Calculated properties

When the (010) surface of CuSe2O6 [Cc] is calculated with r²SCAN+U+rVV10, the surface energy is 0.20 J/m².

We ran r²SCAN+rVV10 on a (010) slab of Li3Ga2O3(BO3) [Cmc2_1] and found that its surface energy is 0.75 J/m².

We ran r²SCAN+U on the (11-23) surface of Al4Mo2O9 [P-3c1] and found that its surface energy is 1.95 J/m².

We ran r²SCAN+rVV10 on a (112) slab of MgInSnAs3 [Imm2] and found that its surface energy is 0.77 J/m².

We ran r2SCAN on a (111) slab of NaNbS6 [Cmcm] (remark: perhaps lowered by a distortion) and found that its surface energy is 0.06 J/m².

We ran r2SCAN on a (101) slab of Zr5Pt2In4 [Pnma] and found that its surface energy is 1.66 J/m².

We ran r²SCAN+rVV10 on a (112) slab of K2NiF4-type Rb2CdCl4 and found that its surface energy is 0.30 J/m².

When a (10-11) slab of YRh2 [P6_3/mmc] is calculated with r2SCAN, the surface energy is 1.87 J/m².